Computed values

[r²SCAN] In2Ag3Cu3 in R-3m, +1.5% biaxial strain in the (10-10) plane: c = 13.93 Å, crystallographic density Dx = 9.462 g/cm³, ⟨dNN⟩ = 2.819 Å, d_min(Cu–first shell) = 2.819 Å, longest Cu–neighbour distance in the first coordination sphere = 2.907 Å, ε⊥ (normal to the (10-10) plane) = -2.432 %
[r²SCAN] CuLaGe in P-6m2, +1.5% biaxial strain in the (0001) plane: lowest zone-center optical phonon frequency (negative if imaginary) = 104.8 cm^-1
[r²SCAN] ZnCu4In in F-43m: ΔEf = 0.00 eV/atom
[HSE06+D3] C24H15F6O8NS8 in P-1: crystallographic density Dx = 2.048 g/cm³, ⟨dNN⟩ = 1.319 Å, a-axis length = 7.450 Å, unit-cell parameter b = 9.579 Å, c = 10.32 Å, mean N-site bond distance (CN = 6) = 1.813 Å
[SevenNet-0 (machine-learned potential)] SnAl2Se in I-42d: volume = 26.2 A^3/atom
[PBEsol] Mg4ZnSe5 in R-3m: ΔEf = -1.08 eV/atom
[HSEsol] CuCo3MoTa in R3m: magnetization M = 1.30 Bohr magnetons per atom
[GFN1-xTB (tight binding)] CaF2-type NiSi2: C11 = 95.06 GPa, C12 = 97.97 GPa, C44 = 17.66 GPa